Computed values

crystal; space group; functional; result
hexagonal BiSc; P63/mmc; r2SCAN+rVV10; "principal EFG component Vzz at the Sc site -2.34 ×10²¹ V/m²; electric field gradient asymmetry η at the scandium nucleus 0.00; Sc quadrupolar coupling constant CQ (absolute value) 12.5 MHz; highest ν_NQR(Sc) 2.67 MHz; principal EFG component Vzz at the Bi site 0.38 ×10²¹ V/m²; electric field gradient asymmetry η at the bismuth nucleus 0.00"
CsNa2TlF6; R3; r²SCAN; "principal EFG component Vzz at the Cs site 10.9 ×10²¹ V/m²; electric field gradient asymmetry η at the cesium nucleus 0.00; Cs quadrupolar coupling constant CQ (absolute value) 0.904 MHz; highest ν_NQR(Cs) 0.194 MHz; principal EFG component Vzz at the Tl site 0.39 ×10²¹ V/m²; electric field gradient asymmetry η at the thallium nucleus 0.00"
orthorhombic PdNi2B; Cmcm; r²SCAN; "principal EFG component Vzz at the Ni site -2.91 ×10²¹ V/m²; electric field gradient asymmetry η at the nickel nucleus 0.02; Ni quadrupolar coupling constant CQ (absolute value) 11.4 MHz; highest ν_NQR(Ni) 5.71 MHz; principal EFG component Vzz at the Pd site -1.12 ×10²¹ V/m²; electric field gradient asymmetry η at the palladium nucleus 0.46"
tetragonal PtPd4FeP; P4/mmm; r²SCAN; "principal EFG component Vzz at the Fe site 5.75 ×10²¹ V/m²; electric field gradient asymmetry η at the iron nucleus 0.00; principal EFG component Vzz at the P site 0.85 ×10²¹ V/m²; electric field gradient asymmetry η at the phosphorus nucleus 0.00"
orthorhombic Pd6FeV2; Fmmm; r²SCAN; "principal EFG component Vzz at the V site -1.55 ×10²¹ V/m²; electric field gradient asymmetry η at the vanadium nucleus 0.22; V quadrupolar coupling constant CQ (absolute value) 1.95 MHz; highest ν_NQR(V) 0.415 MHz"
orthorhombic Sn7Ru2Ba3; Cmmm; r²SCAN; "principal EFG component Vzz at the Ru site 2.51 ×10²¹ V/m²; electric field gradient asymmetry η at the ruthenium nucleus 0.16; Ru quadrupolar coupling constant CQ (absolute value) 27.9 MHz; highest ν_NQR(Ru) 8.34 MHz"
monoclinic Pd6RhV2; C2/m; r²SCAN; "principal EFG component Vzz at the V site 1.60 ×10²¹ V/m²; electric field gradient asymmetry η at the vanadium nucleus 0.54; V quadrupolar coupling constant CQ (absolute value) 2.01 MHz; highest ν_NQR(V) 0.418 MHz; principal EFG component Vzz at the Rh site -6.28 ×10²¹ V/m²; electric field gradient asymmetry η at the rhodium nucleus 0.04"
tetragonal GaAgGeO4; I-4; r²SCAN; "principal EFG component Vzz at the Ge site 0.35 ×10²¹ V/m²; electric field gradient asymmetry η at the germanium nucleus 0.00; Ge quadrupolar coupling constant CQ (absolute value) 1.67 MHz; highest ν_NQR(Ge) 0.278 MHz; principal EFG component Vzz at the O site 9.14 ×10²¹ V/m²; electric field gradient asymmetry η at the oxygen nucleus 0.78"
Sr2Au3Ga4Bi; P-4m2; r²SCAN; "principal EFG component Vzz at the Sr site 2.67 ×10²¹ V/m²; electric field gradient asymmetry η at the strontium nucleus 0.78; Sr quadrupolar coupling constant CQ (absolute value) 19.7 MHz; highest ν_NQR(Sr) 3.11 MHz; principal EFG component Vzz at the Bi site -48.5 ×10²¹ V/m²; electric field gradient asymmetry η at the bismuth nucleus 0.00"
Sb2TeS2; C2/m; r2SCAN+rVV10; "principal EFG component Vzz at the Te site 35.0 ×10²¹ V/m²; electric field gradient asymmetry η at the tellurium nucleus 0.86"
LaPt2Au4; I4/mmm; r²SCAN; "principal EFG component Vzz at the La site 2.10 ×10²¹ V/m²; electric field gradient asymmetry η at the lanthanum nucleus 0.00; La quadrupolar coupling constant CQ (absolute value) 10.5 MHz; highest ν_NQR(La) 2.25 MHz"
hexagonal CoNa6S4; P63mc; r²SCAN; "principal EFG component Vzz at the Co site -0.34 ×10²¹ V/m²; electric field gradient asymmetry η at the cobalt nucleus 0.10; Co quadrupolar coupling constant CQ (absolute value) 3.46 MHz; highest ν_NQR(Co) 0.741 MHz"
hexagonal AlCrMg14; P-6m2; r²SCAN; "principal EFG component Vzz at the Al site -0.09 ×10²¹ V/m²; electric field gradient asymmetry η at the aluminum nucleus 0.06; Al quadrupolar coupling constant CQ (absolute value) 0.335 MHz; highest ν_NQR(Al) 0.100 MHz"
rhombohedral MoCdF6; R-3; r2SCAN+U; "principal EFG component Vzz at the Cd site -1.97 ×10²¹ V/m²; electric field gradient asymmetry η at the cadmium nucleus 0.00; principal EFG component Vzz at the Mo site 17.1 ×10²¹ V/m²; electric field gradient asymmetry η at the molybdenum nucleus 0.00; Mo quadrupolar coupling constant CQ (absolute value) 9.07 MHz; highest ν_NQR(Mo) 2.72 MHz"
tetragonal RhNiAs; P4/nmm; r²SCAN; "principal EFG component Vzz at the As site -4.38 ×10²¹ V/m²; electric field gradient asymmetry η at the arsenic nucleus 0.00; As quadrupolar coupling constant CQ (absolute value) 32.9 MHz; highest ν_NQR(As) 16.5 MHz"
Pt3GaSi2; P21/m; r²SCAN; "principal EFG component Vzz at the Ga site -6.47 ×10²¹ V/m²; electric field gradient asymmetry η at the gallium nucleus 0.45; Ga quadrupolar coupling constant CQ (absolute value) 26.7 MHz; highest ν_NQR(Ga) 13.8 MHz"
monoclinic MoCs3S3; C2/m; r2SCAN+rVV10; "principal EFG component Vzz at the Mo site -2.23 ×10²¹ V/m²; electric field gradient asymmetry η at the molybdenum nucleus 0.46; Mo quadrupolar coupling constant CQ (absolute value) 1.19 MHz; highest ν_NQR(Mo) 0.343 MHz"
trigonal LaBa3Sb2O9; P-3m1; r²SCAN; "principal EFG component Vzz at the La site -6.19 ×10²¹ V/m²; electric field gradient asymmetry η at the lanthanum nucleus 0.00; La quadrupolar coupling constant CQ (absolute value) 30.8 MHz; highest ν_NQR(La) 6.61 MHz; principal EFG component Vzz at the Sb site -6.35 ×10²¹ V/m²; electric field gradient asymmetry η at the antimony nucleus 0.00"
KTlCa2F8; Pmmm; r²SCAN; "principal EFG component Vzz at the Ca site -1.85 ×10²¹ V/m²; electric field gradient asymmetry η at the calcium nucleus 0.68; Ca quadrupolar coupling constant CQ (absolute value) 1.82 MHz; highest ν_NQR(Ca) 0.372 MHz"
pyrargyrite Ag3SbS3; R3c; r2SCAN+rVV10; "principal EFG component Vzz at the S site 9.06 ×10²¹ V/m²; electric field gradient asymmetry η at the sulfur nucleus 0.09; S quadrupolar coupling constant CQ (absolute value) 15.2 MHz; highest ν_NQR(S) 7.61 MHz"
orthorhombic Ni2ZrY2; Immm; r²SCAN; "principal EFG component Vzz at the Ni site 5.23 ×10²¹ V/m²; electric field gradient asymmetry η at the nickel nucleus 0.93; Ni quadrupolar coupling constant CQ (absolute value) 20.5 MHz; highest ν_NQR(Ni) 11.6 MHz"
TlGd(SeO4)2; P-3m1; r²SCAN; "principal EFG component Vzz at the Tl site -2.57 ×10²¹ V/m²; electric field gradient asymmetry η at the thallium nucleus 0.00; principal EFG component Vzz at the Gd site -3.53 ×10²¹ V/m²; electric field gradient asymmetry η at the gadolinium nucleus 0.00; Gd quadrupolar coupling constant CQ (absolute value) 109 MHz; highest ν_NQR(Gd) 54.3 MHz"
rhombohedral Zn2Tl2CsCl7; R32; r2SCAN+rVV10; "principal EFG component Vzz at the Cs site -9.46 ×10²¹ V/m²; electric field gradient asymmetry η at the cesium nucleus 0.00; Cs quadrupolar coupling constant CQ (absolute value) 0.784 MHz; highest ν_NQR(Cs) 0.168 MHz; principal EFG component Vzz at the Tl site -12.9 ×10²¹ V/m²; electric field gradient asymmetry η at the thallium nucleus 0.00"
Sc4CBi2; I4/mmm; r²SCAN; "principal EFG component Vzz at the C site 0.18 ×10²¹ V/m²; electric field gradient asymmetry η at the carbon nucleus 0.00; principal EFG component Vzz at the Bi site -9.78 ×10²¹ V/m²; electric field gradient asymmetry η at the bismuth nucleus 0.00; Bi quadrupolar coupling constant CQ (absolute value) 99.8 MHz; highest ν_NQR(Bi) 16.6 MHz"
monoclinic GeTeBr; C2/m; r2SCAN+rVV10; "principal EFG component Vzz at the Br site 41.4 ×10²¹ V/m²; electric field gradient asymmetry η at the bromine nucleus 0.05; Br quadrupolar coupling constant CQ (absolute value) 309 MHz; highest ν_NQR(Br) 154 MHz"
trigonal Cu2Mn2Ca3As4; P-3m1; r²SCAN; "principal EFG component Vzz at the Mn site -0.91 ×10²¹ V/m²; electric field gradient asymmetry η at the manganese nucleus 0.00; Mn quadrupolar coupling constant CQ (absolute value) 7.25 MHz; highest ν_NQR(Mn) 2.17 MHz; principal EFG component Vzz at the Cu site 9.22 ×10²¹ V/m²; electric field gradient asymmetry η at the copper nucleus 0.00"
orthorhombic Mg4ScY; Immm; r²SCAN; "principal EFG component Vzz at the Mg site 1.35 ×10²¹ V/m²; electric field gradient asymmetry η at the magnesium nucleus 0.01; Mg quadrupolar coupling constant CQ (absolute value) 6.50 MHz; highest ν_NQR(Mg) 1.95 MHz"
CsTl2TeSe; P21/m; r2SCAN+rVV10; "principal EFG component Vzz at the Se site 18.2 ×10²¹ V/m²; electric field gradient asymmetry η at the selenium nucleus 0.38"
Pd8InGe2; Immm; r²SCAN; "principal EFG component Vzz at the In site 2.81 ×10²¹ V/m²; electric field gradient asymmetry η at the indium nucleus 0.38; In quadrupolar coupling constant CQ (absolute value) 52.4 MHz; highest ν_NQR(In) 8.62 MHz; principal EFG component Vzz at the Ge site 4.65 ×10²¹ V/m²; electric field gradient asymmetry η at the germanium nucleus 0.30"
Y2PdZn3; Pmm2; r²SCAN; "principal EFG component Vzz at the Pd site 11.7 ×10²¹ V/m²; electric field gradient asymmetry η at the palladium nucleus 0.31; Pd quadrupolar coupling constant CQ (absolute value) 187 MHz; highest ν_NQR(Pd) 55.2 MHz"
LaNiF7; P21/c; r2SCAN+U; "principal EFG component Vzz at the La site -11.1 ×10²¹ V/m²; electric field gradient asymmetry η at the lanthanum nucleus 0.73; La quadrupolar coupling constant CQ (absolute value) 55.3 MHz; highest ν_NQR(La) 11.2 MHz; principal EFG component Vzz at the Ni site 0.32 ×10²¹ V/m²; electric field gradient asymmetry η at the nickel nucleus 0.34"
monoclinic C17H21BrO; P21; r2SCAN+rVV10; "principal EFG component Vzz at the O site -18.5 ×10²¹ V/m²; electric field gradient asymmetry η at the oxygen nucleus 0.87; O quadrupolar coupling constant CQ (absolute value) 11.5 MHz; highest ν_NQR(O) 3.09 MHz; principal EFG component Vzz at the Br site 72.5 ×10²¹ V/m²; electric field gradient asymmetry η at the bromine nucleus 0.09"